DFT results

SNF (space group P-421c, #114); r2SCAN+D3(BJ) (remark: without LO-TO splitting); highest-frequency Γ mode without LO–TO splitting 1162 1/cm